Calculated properties

compound, symmetry, theory, result
hexagonal Mg3Ru2PdSn3, P-62m, r2SCAN, worst-axis ρ0λ 20.2 ×10⁻¹⁶ Ω m²
tetragonal Ni2RhIr, I-4m2, r2SCAN, worst-axis ρ0λ 12.5 ×10⁻¹⁶ Ω m²
orthorhombic SrAu2Sn, Pnma, r2SCAN, worst-axis ρ0λ 36.8 ×10⁻¹⁶ Ω m²
La6Cu5Ga, Cmmm, r2SCAN, worst-axis ρ0λ 18.2 ×10⁻¹⁶ Ω m²
orthorhombic Mg6PdCu2, Immm, r2SCAN, worst-axis ρ0λ 15.2 ×10⁻¹⁶ Ω m²
rhombohedral CeY2Cu2Al7, R-3m, r2SCAN, worst-axis ρ0λ 36.4 ×10⁻¹⁶ Ω m²
ScPdAl, P-62m, r2SCAN, worst-axis ρ0λ 19.5 ×10⁻¹⁶ Ω m²
La3Pd2Sn4, C2/m, r2SCAN, worst-axis ρ0λ 64.6 ×10⁻¹⁶ Ω m²
Ag2Ga4Al, R-3m, r2SCAN, worst-axis ρ0λ 17.9 ×10⁻¹⁶ Ω m²
orthorhombic Th2S3, Pnma, r2SCAN, worst-axis ρ0λ 66.4 ×10⁻¹⁶ Ω m²; current spin polarisation P -20 %
monoclinic Y3AuGa3, C2/m, r2SCAN, worst-axis ρ0λ 59.2 ×10⁻¹⁶ Ω m²
tetragonal Sc4MgRu3, P4/mmm, r2SCAN, worst-axis ρ0λ 20.6 ×10⁻¹⁶ Ω m²